Computed values

vdW-DF3-opt1 gives Al3InN3Sb in P3m1 an electronic density of states near the Fermi level (within about 0.2 eV) of 0.179 states/eV per atom.

MS0 gives Nb2FeBa3O9 in P-3m1 a magnetic moment of 0.27 μB/atom.